Calculated properties

Meep, on r²SCAN+rVV10 predicts that Y6C2N in C2/m has a 248 nm extinction ratio as a wire-grid polarizer of 20.5 dB and an optical transmission through the wire-grid polarizer (WGP) at 248 nm of 45 %.
r²SCAN+U gives cubic VSc3O6 in Ia-3, #206 a largest site-resolved magnetic moment of 1.58 Bohr magnetons, a spontaneous magnetization of 0.00 T and a FM stabilisation energy against the most favourable competing order of -1 meV per magnetic atom.
r²SCAN+rVV10 gives tetragonal FeLiP in P4/nmm, #129 a bulk modulus B of 52 GPa.
r²SCAN+rVV10 predicts that tetragonal RuCoBaP2 in I-4m2, #119 has a calculated density of 6.41 g/cm3, an E_compound − E_competing phases of 5 meV per atom, a cohesive energy of 5.16 eV per atom and a D(EF) of 0.33 per eV per atom.
HSE06 hybrid DFT gives tetragonal AlZn2CuTe4 in I-42m, #121 a highest Γ-point phonon frequency without LO–TO splitting (HSE06) of 309 cm-1, a maximum IR mode intensity calculated with HSE06 of 507 km/mol per formula unit, a total IR intensity per unit volume (HSE06) of 6.11 km/mol per Å³, a HSE06 IR intensity ratio I_max/ΣI of 37 % and a ν (strongest IR line, HSE06) of 309 cm-1.
r²SCAN+U predicts that triclinic Mn5OF11 in P1, #1 (remark: the magnetic order is undecided) has a net magnetization of 1.3 μ_B/atom.
r2SCAN meta-GGA predicts that orthorhombic Al2Fe3Si4 in Cmcm, #63 has a vF (rms) of 5.38 10⁵ m/s, a Drude plasma frequency for E ∥ a of 5.35 eV, a plasma energy along the b direction of 1.05 eV and a plasma frequency ωp along c of 1.04 eV.
r²SCAN's bands fitted to HSE06's (with spin-orbit coupling) predicts that Mg2TeSe in R3m has an input bandgap (HSE06+SOC) of 2.45 eV.
Boltzmann equation in r²SCAN+rVV10 predicts that CdBeSe2 in I-42d (temperature: 300) has a lattice thermal conductivity (κxx + κyy + κzz)/3 at 300 K (r2SCAN, BTE) of 7.32 W/m-K, a lattice thermal conductivity along the least conductive direction at 300 K (BTE, r2SCAN) of 6.32 W/m-K, a κL,max/κL,min at 300 K (r2SCAN, BTE) of 1.24, an average phonon broadening relative to mode frequency at 300 K from the BTE with the r2SCAN functional of 0.88 % and a relative coherence contribution to the lattice thermal conductivity at 300 K (BTE, r2SCAN) of 1.56 %.
r2SCAN meta-GGA predicts that zabuyelite (Li2CO3) in C2/c, #15 has a r2SCAN Boltzmann-transport lattice thermal conductivity κl along the best-conducting direction at 300 K of 9.35 W/m-K.
r²SCAN+U+rVV10, with HSE06's ε∞ gives rhombohedral MoV3O6 in R3, #146 an ω_max(Γ) with LO–TO splitting of 698 cm-1.
DFT (PBEsol) predicts that cubic BiAuCa has a computed band gap of 0.0 eV.